Calculations on the (100) surface of Bi2O2Se (I4/mmm) (7.7 Å film) with DFT-PBE yield an E_surf of 0.47 J/m^2.
Calculations on the (001) surface of monoclinic HfO2 (P21/c) (13.2 Å film) with DFT-r2SCAN yield an E_surf of 1.72 J/m^2.
Calculations on a monoclinic PbSiGe2(010) slab (Cm, #8) (8.4 Å slab) with DFT (LDA) (remark: doubtful: it includes the strain energy of another functional's geometry) yield an E_surf of 0.93 J/m^2.
With MACE-MPA-0 (machine-learned potential), we obtain for an orthorhombic Ni2CuSn(001) slab (Cmcm, #63) (8.6 Å slab) an E_surf of 1.17 J/m^2.
With PW91, we obtain for an orthorhombic ordered MnGa0.5Al0.5(110) slab (Pmmm, #47) (8.7 Å slab) (remark: doubtful: it includes the strain energy of another functional's geometry) an E_surf of 1.52 J/m^2.
With DFT-PBEsol, we obtain for a trigonal InGaAlP3(11-20) slab (P3m1, #156) (7.9 Å slab) an E_surf of 0.78 J/m^2.
Calculations on a rhombohedral CoAg(10-10) slab (R-3m, #166) (3.9 Å slab) with PET-OMat-S (machine-learned potential) yield an E_surf of 1.15 J/m^2.
Calculations on a CsCl-type NiAl(110) slab (16.4 Å slab) with WC (remark: doubtful: it includes the strain energy of another functional's geometry) yield an E_surf of 1.83 J/m^2.
With EAM (force field), we obtain for a hexagonal NiFe(11-20) slab (P-6m2, #187) (6.3 Å slab) an E_surf of 1.83 J/m^2.
With DFT-PBEsol, we obtain for the (010) surface of TiMo (Cmmm) (13.8 Å film) (remark: doubtful: it includes the strain energy of another functional's geometry) an E_surf of 2.42 J/m^2.
Calculations on a rhombohedral ordered Mg0.5Zn0.5Te(11-20) slab (R3m, #160) (8.8 Å slab) with DFT-PBEsol yield an E_surf of 0.32 J/m^2.
With DFT (LDA), we obtain for an α-cristobalite SiO2(100) slab (10.2 Å slab) (remark: doubtful: it includes the strain energy of another functional's geometry) an E_surf of 2.15 J/m^2. When SiO2 (phase not stated) is measured, the mean surface energy is 0.287 J/m² (surface free energy in vacuo).